First-principles data

β-gallium sesquioxide (space group #12), Ga-site Zn adjacent to Li at an interstitial site (Zn(Ga)–Li(i)), charge +2, spin 1, on the Ga site with 4 O at a mean 1.84 Å, about Cs symmetry, nucleus: Ga with 4 O at 1.83 to 1.86 Å, 3.25 Å from the atom with the most spin by DD-PBE0 on HSE06 geometries -> ⁶⁹Ga nuclear quadrupole coupling eQV_zz/h -18.5 MHz, net spin within the atom's Voronoi cell -0.004 electrons
hexagonal gallium mononitride, Ga-site Sc adjacent to a missing N atom (Sc(Ga)–v(N)), charge +2, spin 1/2, about Cs symmetry, nucleus: Ga with 4 N at 1.93 to 2.00 Å, 5.52 Å from the atom with the most spin, mean of 2 alike by PBEsol on HSE06 geometries -> ⁶⁹Ga nuclear quadrupole coupling eQV_zz/h 14.9 MHz, net spin within the atom's Voronoi cell 0.005 electrons